First-principles data

Compound, System, Theory, Remark, Impurity potential seen by holes 0.22 eV from EV at a crystal momentum transfer of 0.45 Å⁻¹ (rms matrix element × V_cell) [eV Å³]
GaSb (F-43m) at a substitutional Mg doping level of 2.7×10²⁰ cm⁻³ (Ga-site dopant fraction x = 1.56%), "periodic array of neutral dopants, at the undoped r2SCAN+rVV10 lattice, no spin-orbit coupling", TASK on r2SCAN geometries, not checked against measurements, 40